Calculated properties

We ran r²SCAN shifted to the HSE06 gap on Ac3PrCs4O8 (space group R-3m, #166) and found that its ordinary-ray index of refraction at a wavelength of 589 nm is 1.95 and its c-axis refractive index at 589 nm is 1.89.
When SnRu3Ti2 (space group P4/mmm, #123) is calculated with r²SCAN, the first-neighbor distance r(Ti–Ru) is 2.65 Å and the first-neighbor distance r(Ru–Sn) is 2.75 Å.
When Sr3Al5 (space group P63/mmc) is calculated with r²SCAN, the elastic modulus c11 is 90.6 GPa, the elastic modulus c12 is 17.4 GPa, the elastic modulus c13 is 22.2 GPa, the elastic modulus c33 is 79.4 GPa and the elastic modulus c44 is 25.5 GPa.
When U2PbS5 (space group P2_1/c, #14) is calculated with r²SCAN shifted to the HSE06 gap, the refractive index in the long-wavelength limit is 2.96, the high-frequency relative permittivity is 8.73, the index of refraction at 589 nm is 2.98, the Δn (long-wavelength limit) is 0.143, the birefringence at 589 nm is 0.558 and the direct absorption onset at α = 1 μm⁻¹ is 1.89 eV.